DFT results

[r2SCAN-D4//ωB97X-D3(BJ)] gaseous NI⁻, quartet, in loosely held pieces, anion of: nitrogen monoiodide: electronic energy of the S = 1/2 state relative to the S = 3/2 state = 0.35 eV
[r2SCAN+rVV10] a rearranged form of amorphous HfO2 with F, after adsorbing 0.8 HF per nm², 1.20 nm² cell (remark: one patch of a glass that a learned potential made): mean net atomic charge (Bader) of added H with 1 O neighbours = 0.60 e, average H–O bond length of added H bonded to 1 O = 0.963 Å
[harmonic transition-state theory on optB88-vdW//rev-vdW-DF2] reaction CCN* → C2* + N* on Ru/Si-terminated CsCl-type RuSi(110) (remark: the same calculation in rev-vdW-DF2 missed its lab check on barriers; a much lower path may exist): log10 k_fwd (s⁻¹) at 200 °C = -10.0, log10 k_fwd (s⁻¹) at 300 °C = -6.2, log10 k_fwd (s⁻¹) at 400 °C = -3.6, log10 of the reverse reaction rate per site in s⁻¹ at unit coverages and 300 °C = -1.0
[PBEsol ΔSCF on r2SCAN geometries] anatase titanium(IV) oxide in I4_1/amd, vanadium atom occupying a Ti lattice site, charge +1, atom: O with 1 V at 1.79 Å and 2 Ti at 2.04 to 2.09 Å, 1.8 Å from the defect (remark: such values missed their lab check): O 1s core-electron binding energy shift (ΔCEBE) relative to the pristine lattice = 0.21 eV